Simulation summary

Compound, System, Method, Remark, O K-edge absorption threshold (taken at a cross-section of 0.25 Mb) [eV], Centroid energy of the O K-edge absorption spectrum between 528 and 548 eV [eV], 1st peak energy in O K-XANES (of 2 peaks) [eV], O K-edge NEXAFS peak energy (2nd peak out of 2) [eV]
In-Ga-O in the amorphous phase (In:Ga at. ratio 3:1), "O atom (neighbours Ga at 1.83 Å (which has 4 O), In at 2.09 Å (5 O), In at 2.15 Å (5 O); 3.02 Å from the defect) at an O vacancy (charge 0; the missing O was bonded to 3 In and 1 Ga; nearest metals Ga at 1.5 Å, In at 1.8 Å, In at 2.4 Å, In at 3.3 Å and Ga at 3.3 Å), broadened by 1 eV, energy scale aligned to the experimental peak of ZnO", r2SCAN with a full core hole, such values missed their lab check; a learned potential made the glass, 531.43, 538.28, 534.2, 537.1
a-InGaZnO₄ (cooling rate 3 K/ps), "O atom (neighbours Ga at 1.95 Å (which has 5 O), Zn at 2.00 Å (5 O), In at 2.15 Å (5 O), In at 2.37 Å (6 O)), pristine, quenched model 1, 1 eV broadening, energies calibrated against the measured ZnO peak", LAK with a full core hole on r2SCAN geometries, such values missed their lab check; a learned potential made the glass, 531.85, 538.56, 534.4, 539.2